We ran r²SCAN on Ta3Ti2W in Cmmm, No. 65 and found that its calculated density is 13.14 g/cm^3, its average nearest-neighbor distance ⟨d_NN⟩ is 2.771 Å, its unit-cell parameter a is 4.599 Å, its b-axis length is 13.98 Å, its unit cell dimension c is 3.232 Å and its avg. NN distance at the Ti site (8 neighbors) is 2.856 Å.
We ran r²SCAN on MgZnRb2F6 in Fm-3m and found that its calculated density is 4.570 g/cm^3, its average nearest-neighbor distance ⟨d_NN⟩ is 2.198 Å, its unit-cell parameter a is 8.166 Å and its avg. NN distance at the Rb site (12 neighbors) is 2.887 Å.
We ran r²SCAN on Al5N2P3 in Imm2, No. 44 and found that its calculated density is 2.695 g/cm^3, its average nearest-neighbor distance ⟨d_NN⟩ is 2.056 Å, its unit-cell parameter a is 3.543 Å, its b-axis length is 17.83 Å, its unit cell dimension c is 4.990 Å and its avg. NN distance at the P site (4 neighbors) is 2.329 Å.
When Sc2ZrZn in P4/mmm, No. 123 is calculated with GGA-PBEsol, the calculated density is 5.033 g/cm^3, the average nearest-neighbor distance ⟨d_NN⟩ is 2.946 Å, the unit-cell parameter a is 3.198 Å, the unit cell dimension c is 7.951 Å and the avg. NN distance at the Zn site (12 neighbors) is 2.985 Å.